Computed values

PBE0-D3(BJ)//ωB97X-D3(BJ) gives gaseous GeH3(SiH3) (name: (silyl)germane) (remark: not checked against measurements; the ion is at best metastable) an adiabatic electron affinity of -0.29 eV and an anion vertical detachment energy of 0.96 eV.
scalar-relativistic PBE0 gives an isolated Hg⁰–Tl⁰ atom pair (lowest potential curve found, separated-atom asymptote set to zero) (remark: not checked against measurements; lacks spin-orbit coupling, which matters here) a pair interaction energy at an interatomic distance of 1.2 Å of 173.0 eV, a pair interaction energy at an interatomic distance of 1.3 Å of 114.6 eV, a pair interaction energy at an interatomic distance of 1.4 Å of 75.70 eV, a pair interaction energy at an interatomic distance of 1.5 Å of 50.29 eV, a pair interaction energy at an interatomic distance of 1.6 Å of 33.06 eV and a pair interaction energy at an interatomic distance of 1.8 Å of 14.17 eV.
TASK on r²SCAN geometries predicts that heavily arsenic-doped 3C-SiC (F-43m) with 1.56% carbon-site substitution (7.6×10²⁰ cm⁻³) (periodic neutral impurities, r2SCAN lattice of the undoped host, spin-orbit coupling neglected) (remark: the same calculation in HSE06 missed its lab check) has a computed change in the gap between the host-like VBM and CBM on doping of -0.107 eV.
rev-vdW-DF2 gives Ti(NH2)Cl3* dissociation to Ti(NH)Cl3* + H* on the TiN(100) surface exposing both N and Ti (remark: this method missed its lab check) a transition-state energy relative to the adsorbed reactant of 1.38 eV.
DFT (r2SCAN) predicts that polar orthorhombic (Pca21) Hf0.5Zr0.5O2 with Dy on 18.8% of the cation sites and compensating vacancies on 4.69% of the O sites (stress-free, one quasi-random Hf13Zr13Dy6O61 cell, single domain, axis 1 the long one and 3 along the polarization as counted from fluorite) (remark: not checked against measurements; the polar phase is strongly distorted; a more distorted form of the stress-free polar phase is lower; uncertain, as one strain is very soft) has a 31 component of the piezoelectric strain tensor d of 1.6 pm/V, a 32 component of the piezoelectric strain tensor d of -1.5 pm/V, a 15 component of the piezoelectric strain tensor d of 1.3 pm/V and a 24 component of the piezoelectric strain tensor d of 10.0 pm/V.
r²SCAN + defect scattering theory predicts that Vac(Al) in VAl3 in I4/mmm (Al(4d) site in the D0_22 phase) (remark: not checked against measurements; only the initial slope, as a whole at.% may add far less; may not be converged with the cell's size; its electronic state is unsure) has a Tr(Δρ0)/(3c) (c → 0) of 250 μΩ cm per at.%, a Δρ0,a/c in the dilute limit of 226 μΩ cm per at.% and an out-of-plane (c-axis) residual resistivity per at.%, dilute limit of 298 μΩ cm per at.%.
LAK on r²SCAN geometries predicts that an O atom (bonded to 3 In; to 3 In and 1 Zn without the defect; 3.12 Å from the defect) at an O vacancy (charge 0; the missing O was bonded to 2 In and 1 Zn; nearest metals In at 1.3 Å, In at 2.2 Å, Zn at 2.8 Å, Ga at 3.2 Å and In at 3.5 Å) in amorphous In-Ga-Zn oxide (In:Ga:Zn = 3:1:1) (remark: such values missed their lab check; a learned potential made the glass; includes a lasting rearrangement of the glass) has a NQCC C_Q for ¹⁷O of 3.77 MHz.
CCSD(T)//ωB97X-D3(BJ) gives the gas-phase ion-pair formation e⁻ + SiBr(OMe)2 → Si(OMe)2⁺ + Br⁻ + e⁻ (remark: not checked against measurements) a thermodynamic threshold (T = 0 K) of 7.31 eV.